Computed values

near-interface O vacancy with incorporated NH in model 2 of the a-SiO₂/a-InGaZnO₄ stack, 0.5 Å deep in a-InGaZnO₄, measured from interface 1 / HSE06 hybrid DFT (remark: one site in one model; includes a wider rearrangement of the stack; a lower structure may be missing; not checked against measurements) / binding energy (positive if bound) relative to a free NH radical (Fermi level at mid-gap of amorphous InGaZnO4) 2.61 eV / binding energy (positive if bound) relative to a free NH radical (Fermi level at the CBM of amorphous InGaZnO4) 5.23 eV
an O vacancy with added NH near the interface of amorphous Al2O3 on amorphous InGaZnO4, 0.7 Å into the amorphous InGaZnO4 from interface 2 / HISS (remark: one site in one model; a lower structure may be missing; the passivant doesn't stay bonded at the defect; includes a wider rearrangement of the stack; an unsure charge correction; not checked against measurements) / binding energy (positive if bound) relative to a free NH radical (Fermi level at the VBM of amorphous InGaZnO4) 4.50 eV
V_O+NH near the interface of amorphous HfO₂ on amorphous In₂O₃, 5.4 Å deep in a-HfO₂, measured from interface 1 / r2SCAN meta-GGA (remark: one site in one model; not checked against measurements) / binding energy (positive if bound) relative to a free NH radical (charge +1 before and after) 4.82 eV / binding energy (positive if bound) relative to a free NH radical (charge 0 before and after) 6.77 eV
O vacancy with added NH near the interface of Si4O5N2 on Si(001), 0.3 Å deep in a-Si₄O₅N₂, measured from interface 1 / HISS (remark: one site in one model; not checked against measurements) / binding energy (positive if bound) relative to a free NH radical (charge 0 before and after) 5.78 eV / binding energy (positive if bound) relative to a free NH radical (Fermi level at the VBM of Si) 5.78 eV / binding energy (positive if bound) relative to a free NH radical (Fermi level at mid-gap of Si) 5.78 eV / binding energy (positive if bound) relative to a free NH radical (Fermi level at the CBM of Si) 5.78 eV